Simulation summary

RuNbP (001) (Pnma), 10.7 Å slab / DFT-PBEsol / DOS within ~0.2 eV of EF: 0.651 states/eV per atom
Mg5Zn (P-6m2), (11-20) surface, 7.8 Å film / DFT (LDA) / DOS within ~0.2 eV of EF: 0.465 states/eV per atom
IrSrBN (P4/nmm) / DFT-PBEsol / DOS within ~0.2 eV of EF: 0.426 states/eV per atom / Voigt–Reuss–Hill shear modulus: 67.18 GPa / VRH Young's modulus: 175.2 GPa / second-order elastic constant C11: 238.9 GPa / second-order elastic constant C12: 156.7 GPa / second-order elastic constant C13: 76.65 GPa
NiCoFe₂ (110) (Pmmm), 6.1 Å slab / DFT-r2SCAN / DOS within ~0.2 eV of EF: 0.982 states/eV per atom / spin polarization near the Fermi level: -74.54 % / highest spin magnetic moment among all atomic sites: 2.982 μ_B
Al₂ZrSi (100) (I4/mmm), 7.7 Å slab / DFT-PBEsol / DOS within ~0.2 eV of EF: 0.467 states/eV per atom
Pd₂GeSi (P4mm) / OFR2 / DOS within ~0.2 eV of EF: 0.237 states/eV per atom / ⟨vF⟩: 7.480 10⁵ m/s
WPt2Ni (I4/mmm), (100) surface, 3.8 Å film / MGGAC / DOS within ~0.2 eV of EF: 1.239 states/eV per atom
Au5Ag6Ga, (001) film, about 12 Å thick ({110} on the underlying tetragonal axes) / BEEF-vdW (remark: doubtful) / DOS within ~0.2 eV of EF: 0.320 states/eV per atom